DFT results

Cu2O(100) with a bridging OH density of 5.6 nm⁻², as a model of the native oxide on Cu, HfCl4 adsorbed on a full inhibitor layer of acetylacetone (enol) (bound by Hacac + OH* → C5H7O2* + H2O; 2.8 per nm²), 1.43 nm² cell, gas at 10 Pa / transition-state theory on rev-vdW-DF2//r2SCAN+rVV10 (remark: not checked against measurements; with estimated vibrations) / log10 of the equilibrium fractional coverage by the intact molecule, ignoring reactions (250 °C) -10.7
a-InGaZnO (In:Ga:Zn = 1:1:2), Zn atom (bonded to 4 O; 2.74 Å from the defect) at an O vacancy (charge +2; the missing O was bonded to 2 In and 2 Zn; nearest metals Zn at 2.1 Å, In at 2.1 Å, In at 2.5 Å, Zn at 2.7 Å and Zn at 3.3 Å) / HSE06 on r2SCAN geometries (remark: such values missed their lab check; a learned potential made the glass) / quadrupole coupling C_Q of ⁶⁷Zn 25.1 MHz
organosilicate glass (SiCOH) with one methyl group to three Si (modelled as Si30C10O55H30), reaction Si-O + H2O → Si-OH + H-O of one molecule with one Si-O bond, at one 1.62 Å bond picked as typical, with the attacked Si bonded to 4 O, and the leaving O to 2 Si at an angle of 132° to the bond / PBE0-D3(BJ) on r2SCAN+rVV10 geometries (remark: not checked against measurements; the glass is a bond-switching model) / energy of the molecule beside the bond before it reacts (relative to the free gas and the empty glass) -0.43 eV
unsupported orthorhombic GeO2(001) film (α-PbO2 type, Pbcn, 10 cation layers), indexed on a 4.3 × 5.3 × 4.8 Å cell, bare / r2SCAN+rVV10 (remark: not checked against measurements) / mean cation Bader charge in cation layer 1 (counted from the surface, mean of both faces) 2.44 e / mean cation Bader charge in cation layer 2 (counted from the surface, mean of both faces) 2.58 e / mean cation Bader charge in cation layer 3 (counted from the surface, mean of both faces) 2.59 e / mean cation Bader charge in cation layer 4 (counted from the surface, mean of both faces) 2.59 e / mean cation Bader charge in cation layer 5 (counted from the surface, mean of both faces) 2.59 e
interstitial K in amorphous Si4O5N2, charge +1, mean over cells / HSE06 on r2SCAN geometries (remark: not checked against measurements; a learned potential made the glass) / barrier to migrate 10 Å from its lowest site 1.97 eV
low-density a-InGaZnO4 (ρ = 5.24 g/cm³), O atom (neighbours In at 2.13 Å (which has 5 O), In at 2.16 Å (5 O), In at 2.17 Å (4 O), In at 2.23 Å (6 O); 3.47 Å from the defect) at an O vacancy (charge +1; the missing O was bonded to 1 In and 2 Zn; nearest metals Zn at 2.0 Å, In at 2.2 Å, Zn at 2.9 Å, Ga at 3.1 Å and Ga at 3.3 Å) / LAK on r2SCAN geometries (remark: a learned potential made the glass; it may ionize in a larger cell; this form is never the stable one in HSE06) / net s spin on the atom (in its PAW sphere) 0.009 electrons / net p spin on the atom (in its PAW sphere) 0.027 electrons
V_N near the Al2O3/GaN(0001) interface, 6.1 Å into the GaN from interface 2, the N face, (000-1), of GaN against Al2O3, at a site bonded to 4 Ga / HSE06 (remark: one site in one model; a metastable level; not converged with the cell's size; this method missed its lab check) / transition level above valence band of GaN (+3/+2) 0.80 eV / transition level below conduction band of GaN (+3/+2) 2.41 eV / transition level above valence band of amorphous Al2O3 (+3/+2) 2.29 eV / transition level below conduction band of amorphous Al2O3 (+3/+2) 3.14 eV
boron–nitrogen neutral-atom pair in isolation, lowest electronic state found, relative to the separate atoms / scalar-relativistic MP2 (remark: not checked against measurements) / interaction energy (0.7 Å apart) 35.51 eV / interaction energy (0.8 Å apart) 16.74 eV / interaction energy (0.9 Å apart) 6.011 eV / interaction energy (1 Å apart) 0.196 eV